Computed values

With HSE06 on r2SCAN geometries, we obtain for a Ga atom (bonded to 4 O; 2.87 Å from the defect) at an O vacancy holding two H (charge 0; as two H on metals; the missing O was bonded to 3 Ga; nearest metals Ga at 1.8 Å, Ga at 1.9 Å, Ga at 2.0 Å, Ga at 2.8 Å and Ga at 3.2 Å) in amorphous form of Ga$_2$O$_3$ (remark: such values missed their lab check; a learned potential made the glass) a NQCC C_Q for Ga-71 of 13.7 MHz. Calculations on a Ga atom (bonded to 5 O; to 4 O without the defect; 3.55 Å from the defect) at interstitial H (charge -1; as a hydroxyl; nearest metals Ga at 2.4 Å, Ga at 2.5 Å, Ga at 2.6 Å, Ga at 3.0 Å and In at 3.1 Å) in amorphous In-Ga-Zn oxide (In:Ga:Zn = 1:4:1) with DFT-r2SCAN (remark: such values missed their lab check; a learned potential made the glass; metals trap two of the electrons, and in HSE06 such forms are almost never as stable as charge +1) yield a NQCC C_Q for Ga-71 of 14.7 MHz and a η (EFG) of 0.17. With HSE06 on r2SCAN geometries, we obtain for a Ga atom (bonded to 4 O; 3.85 Å from the defect) at an O vacancy (charge +2; the missing O was bonded to 1 In and 1 Ga; nearest metals In at 2.3 Å, Zn at 2.9 Å, Ga at 3.1 Å, In at 3.2 Å and In at 3.3 Å) in amorphous InGaZnO$_4$ quenched at 3 K/ps (remark: such values missed their lab check; a learned potential made the glass; includes a lasting rearrangement of the glass) a NQCC C_Q for Ga-71 of -21.6 MHz. With DFT-r2SCAN, we obtain for a Ga atom (bonded to 4 O; 3.45 Å from the defect) at interstitial H (charge -1; as a hydroxyl; nearest metals Ga at 2.6 Å, In at 2.6 Å, In at 2.6 Å, Ga at 3.1 Å and In at 3.2 Å) in amorphous InGaO_x (In/Ga = 1/1) (remark: such values missed their lab check; a learned potential made the glass; it may ionize in a larger cell; metals trap two of the electrons, and in HSE06 such forms are almost never as stable as charge +1; includes a lasting rearrangement of the glass) a NQCC C_Q for Ga-71 of -11.9 MHz and a η (EFG) of 0.88. Calculations on a Ga atom (bonded to 4 O; 3.13 Å from the defect) at interstitial H (charge +1; as a hydroxyl; nearest metals Zn at 2.5 Å, Zn at 2.5 Å, Zn at 2.6 Å, Ga at 3.1 Å and In at 3.6 Å) in In-Ga-Zn oxide (amorphous, 1:3:6 metal atomic ratio) with LAK on r2SCAN geometries (remark: such values missed their lab check; a learned potential made the glass; includes a lasting rearrangement of the glass) yield a NQCC C_Q for Ga-71 of 21.3 MHz. With LAK on r2SCAN geometries, we obtain for a Ga atom (bonded to 5 O; 3.85 Å from the defect) at interstitial H (charge -1; as H on metal; nearest metals In at 1.8 Å, In at 1.9 Å, Zn at 2.7 Å, Zn at 3.0 Å and In at 3.2 Å) in In-Ga-Zn oxide (amorphous, 2:1:1 metal atomic ratio) (remark: such values missed their lab check; a learned potential made the glass; usually not the lowest form at this charge) a NQCC C_Q for Ga-71 of 14.3 MHz. With DFT-r2SCAN, we obtain for a Ga atom (bonded to 4 O at 1.82 to 1.89 Å) (the 4th highest in coupling of 5 such) in amorphous InGaO_x (In/Ga = 1/5) (sample 6, generated by quenching, no defect introduced) (remark: such values missed their lab check; a learned potential made the glass) a NQCC C_Q for Ga-71 of -15.3 MHz and a η (EFG) of 0.19. Calculations on a Ga atom (bonded to 5 O; to 4 O without the defect; 2.68 Å from the defect) at interstitial H (charge -1; as a hydroxyl; nearest metals Zn at 2.5 Å, Zn at 2.6 Å, Ga at 2.7 Å, Zn at 2.7 Å and Ga at 2.7 Å) in amorphous GaZnO_x (Ga/Zn = 1/2) with LAK on r2SCAN geometries (remark: such values missed their lab check; a learned potential made the glass; metals trap two of the electrons, and in HSE06 such forms are almost never as stable as charge +1; includes a lasting rearrangement of the glass) yield a NQCC C_Q for Ga-71 of 11.1 MHz.